Calculated properties

## yttrium zinc selenide (Y5ZnSe4) [No. 87]
DFT (r2SCAN) results
real dielectric function ε1(633 nm): -0.95
imaginary relative permittivity (2nk) at 633 nm: 8.3